Simulation summary

AlSnSb [P-3m1] by GGA-PBEsol => direction-averaged hole mass m<sub>h</sub> (harmonic mean) 0.069 m₀